Q: What does DFT-PBEsol give for the (001) face of Ni4 P2 Yb1 in P4₂/mnm, No. 136 (8.8 Å thick layer)?
A: The density of states within about 0.2 eV of the Fermi level is 1.209 states/eV per atom.

Q: What does DFT-PBEsol give for the (001) surface of MnCoPt2Ni2 in P2/m (6.3 Å film)?
A: The work function is 5.10 eV.